Relaxed structures from a DFT study of Mg on Ga's site at the Ga core of the 90° Shockley partial in GaSb (F-43m)

They can include metastable forms and reference structures, such as a clean host or a free molecule. Learned potentials proposed many of the starting structures, and made any amorphous part.

The defect in the dipole's cell (Ga287MgSb288, charge +1), relaxed in r2SCAN:
576
Lattice="21.2393 -21.3152 0.0118 23.7565 21.3152 -0.032 0 0 17.3492" pbc="T T T"
Ga 19.486 -13.748 0.007
Sb 11.882 -11.105 0.016
Sb 19.445 -11.086 0.007
Ga 21.954 -10.204 0.004
Sb 29.427 -7.561 -0.004
Sb 21.982 -7.545 0.008
Ga 9.294 -6.665 0.012
Ga 24.49 -6.656 0.003
Ga 31.918 -6.696 0.019
Ga 16.975 -6.641 -0.002
Sb 9.21 -4.007 0.022
Sb 24.605 -3.995 0.004
Sb 31.964 -4.047 0.017
Ga 4.161 -3.109 0.008
Ga 19.642 -3.103 -0.001
Ga 27.115 -3.096 -0.004
Sb 3.841 -0.444 0.035
Sb 8.316 3.134 0.002
Sb 22.845 3.102 -0.001
Sb 38.355 3.063 -0.001
Sb 15.528 3.254 0.017
Ga 25.372 4.007 -0.003
Ga 40.852 4.018 -0.018
Ga 18.004 4.065 0.02
Sb 33.098 6.598 0.02
Sb 18.075 6.699 0.015
Sb 25.495 6.663 -0.002
Ga 28.017 7.538 0
Ga 35.628 7.516 -0.01
Ga 13.149 7.59 -0.006
Ga 20.558 7.571 0.004
Sb 13.133 10.211 -0.005
Sb 20.581 10.218 0.004
Sb 28.057 10.2 -0.004
Ga 15.618 11.065 0.033
Ga 23.066 11.112 -0.007
Ga 30.574 11.076 0.008
Sb 30.547 13.743 -0.008
Sb 23.029 13.768 -0.014
Ga 18.059 14.582 -0.015
Ga 25.521 14.656 -0.018
Sb 25.419 17.316 -0.029
Ga 20.406 18.185 -0.023
Ga 8.652 0.469 0.132
Ga 33.073 3.905 0.067
Sb 15.587 13.698 0.071
Ga 34.465 -3.259 0.187
Ga 14.918 0.698 0.372
Sb 34.984 -0.68 0.692
Ga 12.686 0.667 1.5
Sb 37.624 -0.653 1.911
Ga 13.183 -6.59 2.114
Sb 13.257 -3.912 2.053
Sb 31.096 -0.497 2.122
Sb 23.711 -0.444 2.145
Ga 26.265 0.46 2.091
Ga 42.533 0.474 2.114
Sb 11.892 3.173 2.07
Ga 7.035 4.065 2.125
Ga 9.412 7.632 2.127
Sb 21.659 17.293 2.142
Ga 24.128 18.197 2.135
Sb 23.805 20.858 2.118
Sb 18.398 -18.193 2.167
Ga 20.887 -17.292 2.169
Sb 20.759 -14.64 2.168
Sb 28.196 -14.612 2.153
Ga 15.659 -13.796 2.173
Ga 23.251 -13.754 2.165
Sb 15.652 -11.108 2.166
Sb 23.204 -11.099 2.167
Sb 30.624 -11.066 2.16
Ga 33.129 -10.268 2.169
Ga 10.623 -10.18 2.191
Ga 18.175 -10.206 2.177
Ga 25.693 -10.203 2.168
Sb 25.714 -7.551 2.17
Sb 33.114 -7.646 2.171
Sb 10.637 -7.484 2.178
Sb 18.208 -7.532 2.183
Ga 20.736 -6.656 2.177
Ga 28.206 -6.67 2.162
Sb 5.455 -3.979 2.189
Sb 20.856 -3.992 2.182
Sb 28.297 -4.014 2.165
Ga 38.004 -3.267 2.165
Ga 30.792 -3.154 2.188
Ga 23.384 -3.094 2.169
Ga 7.96 -3.035 2.22
Ga 15.873 -3.047 2.152
Sb 16.415 -0.426 2.244
Ga 18.906 0.45 2.21
Ga 5.064 0.461 2.234
Sb 4.603 3.105 2.162
Sb 19.158 3.105 2.185
Sb 26.632 3.104 2.152
Ga 36.937 3.856 2.162
Ga 21.651 4.003 2.177
Ga 29.204 3.963 2.159
Ga 14.304 4.164 2.154
Sb 29.293 6.636 2.16
Sb 36.887 6.564 2.151
Sb 21.768 6.658 2.172
Sb 14.363 6.772 2.183
Ga 31.839 7.494 2.203
Ga 16.857 7.574 2.183
Ga 24.264 7.561 2.169
Sb 16.861 10.204 2.194
Sb 24.305 10.22 2.165
Sb 31.868 10.189 2.175
Ga 19.337 11.095 2.172
Ga 26.809 11.11 2.162
Sb 19.295 13.74 2.168
Sb 26.786 13.773 2.156
Ga 21.769 14.64 2.156
Ga 29.293 14.67 2.162
Ga 35.589 -6.805 2.28
Sb 34.288 3.007 2.289
Sb 35.559 -4.176 2.378
Sb 7.635 -0.369 2.4
Ga 33.544 0.444 2.609
Sb 12.737 -0.396 3.968
Ga 12.09 -2.987 4.246
Sb 41.237 -0.462 4.221
Ga 29.859 0.446 4.242
Ga 38.66 0.453 4.189
Ga 10.677 4.133 4.246
Sb 22.131 -18.201 4.34
Ga 24.603 -17.297 4.339
Sb 16.976 -14.652 4.335
Sb 24.482 -14.65 4.338
Ga 19.486 -13.759 4.335
Ga 26.958 -13.759 4.333
Sb 11.885 -11.121 4.35
Sb 19.448 -11.098 4.338
Sb 26.906 -11.115 4.336
Ga 14.399 -10.179 4.334
Ga 21.957 -10.213 4.337
Ga 29.382 -10.231 4.331
Sb 21.985 -7.553 4.339
Sb 29.376 -7.604 4.337
Sb 14.419 -7.489 4.317
Ga 31.878 -6.84 4.338
Ga 24.488 -6.657 4.337
Ga 9.39 -6.51 4.349
Sb 31.877 -4.226 4.333
Sb 24.601 -4 4.335
Sb 9.419 -3.795 4.347
Ga 4.106 -3.123 4.339
Ga 27.105 -3.107 4.33
Sb 3.736 -0.465 4.323
Sb 27.367 -0.452 4.305
Ga 1.236 0.461 4.311
Sb 15.452 3.108 4.293
Sb 22.874 3.104 4.339
Sb 38.326 3.095 4.312
Sb 8.215 3.237 4.319
Ga 17.936 3.992 4.346
Ga 25.398 4.005 4.327
Ga 40.85 4.004 4.297
Sb 18.043 6.645 4.348
Sb 25.517 6.669 4.329
Sb 10.661 6.757 4.265
Ga 20.53 7.535 4.338
Ga 35.63 7.496 4.331
Ga 13.134 7.616 4.345
Ga 28.04 7.557 4.325
Sb 13.122 10.236 4.347
Sb 20.563 10.186 4.335
Sb 28.089 10.23 4.324
Ga 23.047 11.091 4.333
Ga 30.612 11.134 4.332
Sb 23.01 13.747 4.326
Sb 30.623 13.824 4.321
Ga 18.056 14.601 4.345
Ga 25.499 14.636 4.32
Sb 25.381 17.292 4.308
Ga 20.412 18.202 4.305
Ga 16.961 -6.615 4.356
Sb 39.219 -4.068 4.357
Sb 17.053 -3.941 4.372
Ga 19.625 -3.088 4.356
Sb 19.997 -0.442 4.426
Ga 15.211 0.437 4.423
Ga 22.542 0.454 4.362
Sb 30.43 3.06 4.357
Sb 33.092 6.585 4.403
Ga 15.624 11.042 4.37
Sb 15.605 13.667 4.409
Ga 34.287 -3.283 4.543
Ga 33.055 3.891 4.464
Ga 8.805 0.668 4.634
Sb 33.795 -0.691 5.067
Ga 11.069 0.654 5.68
Sb 31.142 -0.667 6.262
Sb 37.673 -0.502 6.425
Ga 42.478 0.457 6.404
Sb 11.825 3.141 6.38
Ga 9.427 7.594 6.445
Sb 23.777 20.861 6.435
Sb 18.364 -18.203 6.506
Ga 20.861 -17.302 6.507
Sb 20.741 -14.648 6.512
Sb 28.191 -14.605 6.515
Ga 15.711 -13.752 6.507
Ga 23.235 -13.762 6.509
Sb 15.681 -11.084 6.497
Sb 23.189 -11.107 6.512
Sb 30.63 -11.088 6.491
Ga 10.625 -10.184 6.515
Ga 18.199 -10.198 6.508
Ga 25.679 -10.217 6.504
Ga 33.119 -10.24 6.525
Sb 25.694 -7.568 6.51
Sb 33.109 -7.616 6.533
Sb 10.638 -7.488 6.511
Sb 18.23 -7.535 6.509
Ga 20.754 -6.657 6.511
Ga 28.185 -6.702 6.509
Ga 13.173 -6.569 6.499
Sb 28.246 -4.061 6.509
Sb 5.425 -4.014 6.492
Sb 20.874 -3.999 6.513
Sb 13.223 -3.876 6.498
Ga 30.737 -3.267 6.482
Ga 37.965 -3.166 6.506
Ga 7.916 -3.057 6.482
Ga 23.401 -3.1 6.51
Sb 23.734 -0.451 6.531
Sb 7.325 -0.437 6.531
Ga 4.849 0.457 6.513
Ga 26.246 0.477 6.502
Sb 4.595 3.117 6.495
Sb 19.138 3.094 6.514
Sb 26.614 3.118 6.508
Ga 14.311 4.011 6.472
Ga 21.645 3.99 6.503
Ga 29.165 4 6.497
Ga 37.045 3.984 6.521
Ga 7.036 4.077 6.503
Sb 21.761 6.65 6.505
Sb 14.333 6.66 6.489
Sb 29.28 6.663 6.504
Sb 36.956 6.65 6.497
Ga 16.82 7.53 6.515
Ga 24.263 7.545 6.498
Ga 31.817 7.534 6.538
Sb 16.843 10.171 6.535
Sb 24.301 10.204 6.497
Sb 31.861 10.214 6.509
Ga 19.326 11.059 6.503
Ga 26.806 11.089 6.493
Sb 19.297 13.704 6.498
Sb 26.773 13.751 6.485
Ga 21.76 14.639 6.492
Ga 29.278 14.64 6.48
Sb 21.65 17.297 6.481
Ga 24.119 18.2 6.475
Ga 35.597 -6.796 6.581
Sb 35.568 -4.167 6.647
Ga 15.819 -3.016 6.566
Ga 18.71 0.452 6.594
Sb 34.523 3.06 6.632
Sb 16.125 -0.36 6.748
Ga 35.243 0.49 6.94
Sb 11.039 -0.435 8.156
Ga 38.906 0.435 8.549
Ga 30.129 0.45 8.546
Ga 10.692 4.115 8.55
Sb 14.447 -7.529 8.643
Ga 11.711 -3.025 8.561
Sb 27.541 -0.455 8.602
Sb 41.39 -0.467 8.619
Ga 8.588 0.458 8.643
Sb 8.279 3.123 8.635
Sb 30.471 3.09 8.637
Sb 10.65 6.735 8.609
Ga 13.138 7.569 8.649
Sb 25.396 17.301 8.643
Sb 22.124 -18.205 8.677
Ga 24.598 -17.301 8.671
Sb 16.978 -14.641 8.684
Sb 24.49 -14.648 8.677
Ga 19.486 -13.748 8.685
Ga 26.956 -13.718 8.672
Sb 11.884 -11.109 8.688
Sb 19.445 -11.087 8.686
Sb 26.923 -11.076 8.677
Ga 14.408 -10.206 8.667
Ga 21.954 -10.204 8.683
Ga 29.413 -10.204 8.662
Sb 29.426 -7.56 8.675
Sb 21.982 -7.545 8.688
Ga 9.302 -6.651 8.675
Ga 24.49 -6.656 8.683
Ga 31.916 -6.695 8.693
Ga 16.981 -6.648 8.683
Sb 39.208 -4.099 8.652
Sb 9.212 -3.986 8.658
Sb 17.097 -3.985 8.689
Sb 24.605 -3.995 8.685
Sb 31.964 -4.046 8.691
Ga 4.133 -3.124 8.668
Ga 19.648 -3.107 8.688
Ga 27.114 -3.095 8.675
Sb 3.72 -0.468 8.698
Sb 19.983 -0.458 8.717
Ga 1.193 0.45 8.674
Ga 22.504 0.456 8.682
Sb 22.849 3.101 8.682
Sb 38.355 3.061 8.676
Sb 15.533 3.242 8.679
Ga 33.074 3.904 8.741
Ga 25.374 4.007 8.676
Ga 40.851 4.016 8.66
Ga 18.009 4.062 8.679
Sb 33.098 6.596 8.694
Sb 18.069 6.693 8.684
Sb 25.497 6.663 8.674
Ga 28.02 7.539 8.675
Ga 35.63 7.512 8.663
Ga 20.554 7.566 8.674
Sb 13.127 10.194 8.659
Sb 20.574 10.211 8.677
Sb 28.06 10.201 8.668
Ga 15.612 11.054 8.702
Ga 23.06 11.104 8.665
Ga 30.578 11.08 8.679
Sb 15.583 13.689 8.743
Sb 30.551 13.749 8.658
Sb 23.018 13.759 8.66
Ga 18.055 14.576 8.659
Ga 25.508 14.644 8.653
Ga 20.403 18.183 8.653
Ga 34.466 -3.258 8.862
Ga 14.981 0.678 8.978
Sb 34.987 -0.68 9.366
Ga 12.665 0.698 9.868
Sb 37.625 -0.656 10.588
Sb 13.213 -3.88 10.693
Sb 11.915 3.169 10.664
Sb 18.395 -18.194 10.848
Ga 20.884 -17.292 10.849
Sb 20.757 -14.641 10.848
Sb 28.199 -14.62 10.825
Ga 23.248 -13.753 10.844
Sb 15.652 -11.111 10.847
Sb 23.204 -11.099 10.846
Sb 30.631 -11.095 10.826
Ga 33.129 -10.276 10.835
Ga 25.693 -10.204 10.849
Sb 33.113 -7.653 10.841
Sb 25.715 -7.553 10.848
Sb 10.634 -7.49 10.84
Ga 28.208 -6.67 10.841
Ga 13.171 -6.567 10.769
Sb 5.424 -4.012 10.849
Sb 28.3 -4.015 10.841
Ga 38.004 -3.27 10.84
Ga 15.832 -3.044 10.829
Sb 31.099 -0.498 10.796
Sb 23.717 -0.446 10.84
Ga 26.27 0.46 10.775
Ga 42.519 0.471 10.809
Sb 4.607 3.108 10.83
Sb 26.632 3.104 10.832
Ga 36.937 3.856 10.837
Ga 29.204 3.962 10.836
Ga 7.049 4.056 10.773
Ga 14.319 4.172 10.812
Sb 29.293 6.636 10.835
Sb 36.887 6.563 10.826
Sb 21.758 6.653 10.845
Sb 14.359 6.777 10.843
Ga 9.428 7.593 10.781
Ga 24.256 7.554 10.842
Sb 24.298 10.212 10.838
Sb 31.866 10.186 10.847
Ga 19.335 11.093 10.846
Ga 26.802 11.097 10.834
Sb 19.292 13.738 10.843
Sb 26.772 13.758 10.826
Ga 21.766 14.636 10.832
Ga 29.279 14.641 10.828
Sb 21.654 17.289 10.82
Ga 24.123 18.192 10.814
Sb 23.785 20.852 10.823
Ga 15.659 -13.799 10.852
Ga 10.622 -10.184 10.859
Ga 18.175 -10.208 10.857
Sb 18.209 -7.535 10.868
Ga 20.737 -6.658 10.859
Sb 20.856 -3.994 10.87
Ga 30.794 -3.154 10.863
Ga 7.941 -3.135 10.871
Ga 23.384 -3.095 10.851
Sb 7.519 -0.474 10.852
Ga 4.958 0.456 10.851
Ga 18.834 0.454 10.909
Sb 19.134 3.104 10.86
Ga 21.636 3.997 10.853
Ga 31.839 7.493 10.876
Ga 16.856 7.573 10.854
Sb 16.859 10.203 10.865
Ga 35.588 -6.809 10.952
Sb 16.316 -0.417 10.967
Sb 34.289 3.007 10.964
Sb 35.559 -4.18 11.051
Ga 33.547 0.443 11.283
Sb 12.336 -0.338 12.377
Ga 12.035 -2.958 12.887
Sb 41.23 -0.464 12.911
Ga 29.867 0.446 12.917
Ga 38.654 0.452 12.87
Ga 10.802 4.084 12.91
Sb 10.669 6.721 12.931
Sb 22.141 -18.203 13.016
Ga 24.614 -17.299 13.014
Sb 16.974 -14.653 13.013
Sb 24.489 -14.653 13.014
Ga 19.484 -13.76 13.014
Ga 26.968 -13.769 13.011
Sb 11.882 -11.118 13.023
Sb 19.448 -11.1 13.016
Sb 26.913 -11.123 13.012
Ga 14.391 -10.164 13.005
Ga 21.956 -10.215 13.015
Ga 29.392 -10.247 12.999
Sb 21.988 -7.557 13.017
Sb 29.381 -7.617 13.008
Sb 14.405 -7.47 12.981
Ga 31.881 -6.846 13.011
Ga 24.49 -6.659 13.014
Ga 9.375 -6.552 13.014
Ga 16.95 -6.605 13.032
Sb 31.879 -4.231 13.007
Sb 39.218 -4.069 13.034
Sb 24.605 -4.003 13.011
Sb 17.025 -3.931 13.049
Sb 9.403 -3.847 13
Ga 4.119 -3.139 13.016
Ga 19.602 -3.084 13.032
Ga 27.109 -3.107 13.006
Sb 3.771 -0.476 13.014
Sb 27.378 -0.454 12.982
Ga 1.256 0.461 12.999
Ga 22.513 0.454 13.041
Ga 8.335 0.67 13.045
Sb 15.401 3.117 12.979
Sb 22.859 3.102 13.015
Sb 30.433 3.06 13.032
Sb 38.324 3.095 12.99
Sb 8.286 3.273 12.985
Ga 17.904 3.983 13.019
Ga 25.387 4.002 13.002
Ga 40.847 4.004 12.976
Sb 18.031 6.642 13.023
Sb 25.509 6.665 13.004
Ga 20.522 7.53 13.011
Ga 28.033 7.55 13
Ga 35.629 7.498 13.005
Ga 13.138 7.614 13.013
Sb 13.119 10.235 13.016
Sb 20.56 10.184 13.009
Sb 28.081 10.222 12.998
Ga 15.624 11.04 13.043
Ga 23.046 11.089 13.007
Ga 30.604 11.119 13.006
Sb 23.011 13.746 13.001
Sb 30.607 13.805 12.991
Ga 18.056 14.6 13.021
Ga 25.501 14.633 12.995
Sb 25.387 17.29 12.985
Ga 20.412 18.2 12.984
Sb 19.952 -0.436 13.111
Ga 14.915 0.452 13.052
Ga 33.056 3.892 13.139
Sb 33.091 6.586 13.077
Sb 15.604 13.666 13.082
Ga 34.288 -3.286 13.217
Sb 33.798 -0.694 13.74
Mg 11.71 0.625 14.837
Sb 31.147 -0.67 14.937
Sb 37.665 -0.504 15.102
Ga 42.493 0.459 15.084
Sb 11.899 3.306 15.149
Ga 9.448 7.578 15.122
Sb 23.803 20.866 15.123
Sb 18.369 -18.203 15.18
Ga 20.867 -17.305 15.182
Sb 20.745 -14.65 15.186
Sb 28.212 -14.62 15.189
Ga 23.24 -13.766 15.185
Ga 15.706 -13.746 15.181
Sb 15.675 -11.076 15.167
Sb 23.193 -11.111 15.186
Sb 30.639 -11.101 15.161
Ga 10.622 -10.186 15.191
Ga 18.195 -10.196 15.181
Ga 25.682 -10.22 15.177
Ga 33.123 -10.243 15.201
Sb 25.697 -7.572 15.183
Sb 33.11 -7.619 15.207
Sb 10.628 -7.491 15.188
Sb 18.226 -7.533 15.179
Ga 20.75 -6.657 15.182
Ga 28.189 -6.708 15.178
Ga 13.155 -6.546 15.161
Sb 28.25 -4.066 15.181
Sb 5.441 -4.011 15.176
Sb 20.869 -3.999 15.179
Sb 13.175 -3.847 15.162
Ga 30.739 -3.27 15.155
Ga 37.963 -3.167 15.182
Ga 7.962 -3.125 15.155
Ga 23.397 -3.101 15.18
Ga 15.771 -2.994 15.233
Sb 23.736 -0.453 15.192
Ga 4.967 0.463 15.165
Ga 18.603 0.464 15.249
Ga 26.247 0.477 15.169
Sb 4.624 3.114 15.165
Sb 19.109 3.097 15.19
Sb 26.612 3.118 15.18
Ga 21.626 3.988 15.177
Ga 29.164 4 15.171
Ga 37.043 3.987 15.196
Ga 7.07 4.055 15.211
Ga 14.364 4.127 15.171
Sb 21.753 6.649 15.18
Sb 14.372 6.745 15.173
Sb 29.277 6.662 15.178
Sb 36.953 6.653 15.172
Ga 24.257 7.545 15.172
Ga 31.815 7.533 15.213
Ga 16.856 7.576 15.194
Sb 16.862 10.205 15.212
Sb 24.3 10.206 15.172
Sb 31.857 10.212 15.185
Ga 19.344 11.08 15.179
Ga 26.807 11.09 15.168
Sb 19.308 13.72 15.174
Sb 26.778 13.755 15.161
Ga 21.771 14.65 15.168
Ga 29.287 14.638 15.159
Sb 21.662 17.306 15.157
Ga 24.133 18.205 15.154
Ga 35.598 -6.798 15.256
Sb 35.567 -4.168 15.322
Sb 7.519 -0.462 15.262
Sb 34.522 3.061 15.308
Sb 15.961 -0.324 15.391
Ga 35.238 0.49 15.616
Sb 11.082 -0.535 17.204
Ga 30.129 0.449 17.218
Ga 38.904 0.437 17.22
Sb 22.137 -18.206 17.345
Ga 24.612 -17.309 17.35
Sb 24.5 -14.653 17.347
Ga 26.966 -13.722 17.345
Sb 26.927 -11.08 17.345
Ga 14.403 -10.195 17.337
Ga 29.416 -10.205 17.33
Sb 14.437 -7.515 17.308
Sb 39.21 -4.095 17.327
Sb 17.09 -3.977 17.336
Ga 11.722 -3.108 17.321
Sb 19.969 -0.453 17.337
Sb 27.542 -0.456 17.271
Sb 41.387 -0.466 17.288
Ga 1.274 0.455 17.337
Ga 22.494 0.457 17.327
Sb 30.47 3.089 17.31
Ga 10.714 4.175 17.307
Sb 10.653 6.781 17.322
Sb 16.978 -14.638 17.354
